First-principles data

The reaction O-H* + VCl4 → O-VCl3* + HCl (first ligand exchange) on α-cristobalite SiO2(101) with 4.9 single Si-OH groups per nm² (surface supercell of 1.63 nm²) was studied in transition-state theory on rev-vdW-DF2//r²SCAN+rVV10 (remark: r2SCAN+rVV10 missed its lab check on barriers), where its log10 of the rate constant of crossing the barrier in s⁻¹ (from the adsorbed state, 300 °C) equals 8.1 and its log10 of the rate constant of crossing the barrier in s⁻¹ (from the adsorbed state, 400 °C) equals 8.7.

Within transition-state theory on rev-vdW-DF2//r²SCAN+rVV10, the etch step (*Ge)SiHF2 + HF(g) + H2O(g) → *GeH + H2O(g) + SiHF3(g) (HF breaking the last Si-Ge back bond, with H2O as the proton's relay) on Ge(111) with a monolayer of H (one on each outermost Ge atom) (in-plane cell area of 1.25 nm²) (remark: r2SCAN+rVV10 missed its lab check on barriers; a lower path may exist; other bonds change too) is found to have a log10 of the rate constant of crossing the barrier in s⁻¹ (from the adsorbed state, 25 °C) of -2.3, a log10 of the rate constant of crossing the barrier in s⁻¹ (from the adsorbed state, 250 °C) of 3.4 and a log10 of the rate constant of crossing the barrier in s⁻¹ (from the adsorbed state, 600 °C) of 6.4.

Within transition-state theory on HSE06-D3(BJ)//r²SCAN+rVV10 with a ωB97M-V cluster correction, the reaction N-H* + SiH2(NMe2)2 → N-SiH2(NMe2)* + HNMe2 (first ligand exchange) on (0001) surface of β-Si3N4 covered with NH2 (6.0 nm⁻²) and NH (6.0 nm⁻²) (simulation cell of area 1.50 nm²) (remark: r2SCAN+rVV10 missed its lab check on barriers; a higher saddle may lie on the way) is found to have a log10 of the rate constant of crossing the barrier in s⁻¹ (from the adsorbed state, 100 °C) of -5.3, a log10 of the rate constant of crossing the barrier in s⁻¹ (from the adsorbed state, 200 °C) of -1.8, a log10 of the rate constant of crossing the barrier in s⁻¹ (from the adsorbed state, 300 °C) of 0.4 and a log10 of the rate constant of crossing the barrier in s⁻¹ (from the adsorbed state, 400 °C) of 2.0.

The reaction SiHCl2* → SiCl2* + H* (decomposition of an adsorbed fragment; the group's H moves to a surface Si atom that is three or more bonds from its site, and its Si atom bonds to a surface Si atom that is bonded to its site) at neighbouring atoms of two dimers in one row (Si-SiHCl2 and Si-H) on otherwise clean Si(001)-2×1 (2.36 nm² cell) was studied in transition-state theory on HSE06-D3(BJ)//r²SCAN+rVV10 (remark: r2SCAN+rVV10 missed its lab check on barriers; a lower path may exist; the reference surface isn't in its lowest form; the reference surface relaxed to a lower form), where its log10 of the rate constant of crossing the barrier in s⁻¹ (400 °C) equals 4.1, its log10 of the rate constant of crossing the barrier in s⁻¹ (600 °C) equals 6.1, its log10 of the rate constant of crossing the barrier in s⁻¹ (800 °C) equals 7.4 and its log10 of the rate constant of crossing the barrier in s⁻¹ (1000 °C) equals 8.3.

Within transition-state theory on rev-vdW-DF2//r²SCAN+rVV10, the etch step (*Ge)(*Si)GeCl2 + Cl(g) → (*Si)GeCl3 + *Ge• (Cl• breaking the Ge-Ge back bond; once the site has reacted with 1 Cl2) on Si0.5Ge0.5(100)-(2×1), with one Cl on each dimer atom (at a site where one Ge atom starts bonded to Cl at 2.18, Cl at 2.27, Si at 2.44, Ge at 2.53 Å, 1.22 nm² cell) (remark: r2SCAN+rVV10 missed its lab check on barriers; includes the strain of a crowded layer; one random arrangement of the alloy; semilocal DFT tends to lower or remove radicals' barriers; the saddle may be that of another motion) is found to have a log10 of the rate constant of crossing the barrier in s⁻¹ (from the adsorbed state, 25 °C) of 10.9, a log10 of the rate constant of crossing the barrier in s⁻¹ (from the adsorbed state, 250 °C) of 11.4 and a log10 of the rate constant of crossing the barrier in s⁻¹ (from the adsorbed state, 600 °C) of 11.7.

The reaction O-H* + SiH3Me → O-SiH2Me* + H2 (first ligand exchange) on hydroxylated α-Al2O3 (0001) with a bridging OH density of 15.3 nm⁻² (simulation cell of area 1.37 nm²) was studied in transition-state theory on HSE06-D3(BJ)//r²SCAN+rVV10 (remark: r2SCAN+rVV10 missed its lab check on barriers; a higher saddle may lie on the way), where its log10 of the rate constant of crossing the barrier in s⁻¹ (from the adsorbed state, 300 °C) equals 0.9 and its log10 of the rate constant of crossing the barrier in s⁻¹ (from the adsorbed state, 400 °C) equals 2.4.

The reaction O-Ta(NtBu)(NEt2)2* + H2O → O-Ta(NtBu)(NEt2)(OH)* + HNEt2 (co-reactant's ligand exchange; following O-H* + Ta(NtBu)(NEt2)3 → O-Ta(NtBu)(NEt2)2* + HNEt2; the grafted Ta is bonded to one O and one OH of the surface) on hydroxyl-terminated hexagonal La2O3(0001) with a surface OH density of 10.0 nm⁻² (surface supercell of 1.20 nm²) was studied in transition-state theory on HSE06-D3(BJ)//r²SCAN+rVV10 (remark: r2SCAN+rVV10 missed its lab check on barriers; the barrier may be largely the molecule's release from another site; the products lie above the transition state), where its log10 of the rate constant of crossing the barrier in s⁻¹ (from the adsorbed state, 100 °C) equals 9.2, its log10 of the rate constant of crossing the barrier in s⁻¹ (from the adsorbed state, 200 °C) equals 10.0, its log10 of the rate constant of crossing the barrier in s⁻¹ (from the adsorbed state, 300 °C) equals 10.5 and its log10 of the rate constant of crossing the barrier in s⁻¹ (from the adsorbed state, 400 °C) equals 10.9.

The ligand transfer F* + Hacac → acac* + HF, which hands acac to a top Ga atom (originally bonded to 5 F) on amorphous GaF3 (1.39 nm² cell) was studied in transition-state theory on r²SCAN+rVV10 (remark: this method missed its lab check on barriers; a lower path may exist; one site of one small amorphous model; the products lie above the transition state), where its log10 of the rate constant of crossing the barrier in s⁻¹ (from the adsorbed state, 150 °C) equals 3.3, its log10 of the rate constant of crossing the barrier in s⁻¹ (from the adsorbed state, 250 °C) equals 5.1 and its log10 of the rate constant of crossing the barrier in s⁻¹ (from the adsorbed state, 350 °C) equals 6.3.